Crystal  Symmetry  Case  Theory  Remark  Surface formation energy [J m-2]
Mg3ZnAl3(10-11) surface  P6_3/m  7.7 Å film  AM05  doubtful: it includes the strain energy of another functional's geometry  1.08
BaGa5(10-10) surface  P6/mmm  7.9 Å film  DFT-HSE06  doubtful: it includes the strain energy of another functional's geometry  0.54
W8Ru(110) surface  I4/mmm  13.3 Å film  r2SCAN+SOC  doubtful: it includes the strain energy of another functional's geometry  3.57
YZrB4(11-20) surface  P6/mmm  4.8 Å film  DFT-PBEsol  -  3.02
AuZn2Ga(110) surface  P4/mmm  12.3 Å film  r2SCAN+SOC  -  0.50
SrNiCu2Ga4  R-3m  (10-10) surface, 3.6 Å film  DFT-PBEsol  -  1.20
Ag7In3(100) surface  C2/m  14.6 Å film  r2SCAN+D3(BJ)-ATM  -  1.01
BaSrGe3(001) surface  Cmcm  8.4 Å film  PET-OMAD-S (machine-learned potential)  -  0.52
ZnInAsSe  R3m  (11-20) surface, 4.2 Å film  DFT-r2SCAN  -  0.39
Sn6S2SeTe3(010) surface  C2/m  19.3 Å film  BEEF-vdW  doubtful: it includes the strain energy of another functional's geometry  0.26
RuCu(11-20) surface  P-6m2  3.9 Å film  MACE-MPA-0 (machine-learned potential)  -  2.03
Mn2Fe5Co(100) surface  I4mm  7.9 Å film  DFT-PBEsol  -  2.99
HfCoGe(001) surface  Pnma  7.1 Å film  DFT (LDA)  doubtful: it includes the strain energy of another functional's geometry  2.57
Bi2Sb2Te3  R-3m  (11-20) surface, 10.9 Å film  PBEsol+D3(BJ)  doubtful: it includes the strain energy of another functional's geometry  0.76
BaPdAgZn  R3m  (11-20) surface, 11.2 Å film  r2SCAN+D3(BJ)-ATM  -  0.88
VMoMnFeAl  R3m  (11-20) surface, 4.1 Å film  DFT-HSE06  doubtful: it includes the strain energy of another functional's geometry  2.86
Sr2Ag2Ge(010) surface  C2/c  11.9 Å film  PET-OMAD-S (machine-learned potential)  -  0.65
HfRhPdSn(110) surface  F-43m  6.9 Å film  PET-OMAD-S (machine-learned potential)  -  1.30
Ta2Pd3(110) surface  I4/mmm  7.9 Å film  r2SCAN+SOC  doubtful: it includes the strain energy of another functional's geometry  2.33
Ag2Cu7(110) surface  Immm  6.3 Å film  DFT-PBEsol  -  1.42
Pt5Zn2Al(100) surface  Pbam  10.8 Å film  DFT-HSE06  doubtful: it includes the strain energy of another functional's geometry  1.90
YZr3C2S2(11-20) surface  P3m1  8.6 Å film  N12  doubtful: it includes the strain energy of another functional's geometry  2.06
AgAuSn(110) surface  F-43m  9.0 Å film  DFT-r2SCAN  -  0.69
Ti2MoCu(110) surface  Fm-3m  6.5 Å film  DFT-r2SCAN  -  2.25